[DD-r2SCANH with spin-orbit coupling] SrPbF₄ (P4/nmm): smallest vertical gap relative to the band gap Eg, both from DD-r2SCANH = 0.51 eV